Simulation summary

1. 3C-SiC, silicon self-interstitial (Si_i), 3C host, spin-1 defect in charge state +2, symmetry close to C_3v: DD-PBE0 on HSE06 geometries (remark: the ground state is unsure; the cell is far too small for this state) net unpaired spin on all carbon atoms combined 0.45 electrons, net unpaired spin on all silicon atoms combined 1.55 electrons
2. cubic diamond (C), sulfur-vacancy complex (S_C–V_C), spin-1/2 defect with charge -1 in a roughly D3d configuration: DD-PBE0 on HSE06 geometries net unpaired spin on all carbon atoms combined 0.83 electrons, net unpaired spin on all sulfur atoms combined 0.17 electrons